DFT results

formula; symmetry; case; theory; remark; result
Mo₄W₅; I4/mmm, No. 139; biaxial ε∥ = -2%, (100) plane; r2SCAN; -; "c-axis length 3.098 Å; density ρ 15.63 g/cc; average distance from each atom to its closest neighbor 2.712 Å; shortest Mo nearest-neighbour distance 2.711 Å; distance from Mo to its farthest first-shell neighbor 2.717 Å; relative change in the (100) interplanar spacing 1.455 %"
Ag₂PS₄; I4̄2m, No. 121; -; r2SCAN; doubtful; c-axis length 7.979 Å